When WOF3 [C2/m] is calculated with r²SCAN+U+rVV10, the in-plane electron effective mass is 0.36 m0, the electron DOS mass m_de is 2.7 m0, the effective density of states in the conduction band at 300 K is 1.1e+20 cm^-3, the separation between the lowest conduction band and the next one of the same spin is 0.36 eV, the hole mass is 2.8 m0 and the in-plane effective mass of holes is 1.9 m0.

We ran r²SCAN+rVV10 on LiAu2F8 [C2/m] and found that its in-plane electron effective mass is 4.7 m0, its electron DOS mass m_de is 5.4 m0, its effective density of states in the conduction band at 300 K is 3.2e+20 cm^-3, its separation between the lowest conduction band and the next one of the same spin is 2.26 eV, its hole mass is 5.8 m0 and its in-plane effective mass of holes is 4.3 m0.

We ran r²SCAN+rVV10 on LiMnP2S6 [C2] and found that its in-plane electron effective mass is 4.2 m0, its electron DOS mass m_de is 4.7 m0, its effective density of states in the conduction band at 300 K is 2.6e+20 cm^-3, its separation between the lowest conduction band and the next one of the same spin is 1.15 eV, its hole mass is 1.9 m0 and its in-plane effective mass of holes is 2.1 m0.

When InSbTe3 [Pnma] is calculated with r²SCAN+rVV10, the in-plane electron effective mass is 0.34 m0, the electron DOS mass m_de is 0.34 m0, the effective density of states in the conduction band at 300 K is 5.1e+18 cm^-3, the CB1–CB2 separation is 0.47 eV, the hole mass is 0.51 m0 and the in-plane effective mass of holes is 0.40 m0.